formula; space group; system; theory; result
intermetallic Co3Pd; No. 164; [0001] axis strained uniaxially by +3%; DFT-PBEsol; mean strain normal to the load axis -0.680 %
tin molybdenum sulfide SnMoS4; No. 187; -; DFT (LDA); ΔE_f -0.6 eV atom⁻¹
gallium nitride; -; (0001) in-plane biaxial strain of +1%; GFN1-xTB (tight binding); "energy difference ΔE with respect to the unstrained lattice 1.721 meV atom⁻¹; average in-plane stress (σ_xx + σ_yy)/2 (tensile > 0) 2.090 GPa"
tin silicide SnSi9; No. 119; [001] axis strained uniaxially by -0.5%; DFT-PBEsol; "energy difference ΔE with respect to the unstrained lattice 0.181 meV atom⁻¹; uniaxial stress (tension positive) -0.535 GPa"
niobium; -; -; RPBE; "density of electronic states g(E) within roughly 0.2 eV on either side of the Fermi level 1.561 states/eV per atom; mean magnitude of the group velocity on the Fermi surface 5.418 10⁵ m/s"
potassium copper selenide K5CuSe3; No. 189; keeping the K5NaSe3 lattice; MS2; computed VBM–CBM gap 0.8 eV
TaRuIrCo; Pmmm; +1.6% uniaxial strain along [100]; WC; "density of electronic states g(E) within roughly 0.2 eV on either side of the Fermi level 0.861 states/eV per atom; mean magnitude of the group velocity on the Fermi surface 3.917 10⁵ m/s"
ReMoWSe9; P3m1; -; DFT-PBE; atomic volume 31 Å³/atom